Simulation summary

formula; system; theory; net Hirshfeld charge on the In atom [e]; Hirshfeld partial charge on each chlorine atom [e]; Hirshfeld charge on the iPr-amd (N,N'-diisopropylacetamidinato) ligand [e]; integrated spin density on the In atom (Hirshfeld partitioning); spin population (Hirshfeld) of each chlorine atom; Hirshfeld spin population on the N,N'-diisopropylacetamidinato ligand
gaseous InCl2(iPr-amd)⁺; doublet, cation of: dichloro(N,N'-diisopropylacetamidinato)indium; ωB97X-D3(BJ); 0.63; -0.20; 0.76; 0.01; 0.00; 0.99